Simulation summary

At the DFT (PBEsol) level, ordered ZnSn0.5Si0.5O3 [R3] (under biaxial strain of +1.2% in the (11-20) plane) (remark: without LO-TO splitting) shows an ω_max(Γ) of 727 1/cm.
At the DFT (PBEsol) level, MgGa2HfO6 [R3] (remark: without LO-TO splitting) shows an ω_max(Γ) of 671 1/cm.
According to EAM (force field), W4Ag [I4/m] (remark: without LO-TO splitting) has an ω_max(Γ) of 214 1/cm.
According to PET-OMAD-S (machine-learned potential), MgAg2Cu [I4/mmm] (+1.2% biaxial strain in the (110) plane) (remark: without LO-TO splitting) has an ω_max(Γ) of 264 1/cm.